DFT results

crystal, symmetry, system, functional, result
SnSi5Ge6, #115, shear strain of +3.38% between the [110] and [001] directions, DFT (PBE), ⟨d_NN⟩ 2.444 Å; shortest bond length from Sn to its first coordination sphere 2.599 Å; maximum first-shell Sn–neighbour separation r_max 2.627 Å
rhombohedral BaTiO3, R3m, +3% shear strain between [0001] and [11-20], DFT (PBE), ⟨d_NN⟩ 2.052 Å; shortest bond length from Ti to its first coordination sphere 1.849 Å; maximum first-shell Ti–neighbour separation r_max 1.908 Å